First-principles data

Ni3O5Ti [P3] / r2SCAN+U / volume: 10 Å³/atom
P2Ru2S [P-3m1] / r2SCAN+rVV10 / volume: 15 Å³/atom
SbSe3 [P-1] / r2SCAN+rVV10 / volume: 29 Å³/atom
Sc3Se5 [P2], non-spin-polarized / r2SCAN+rVV10 / volume: 24 Å³/atom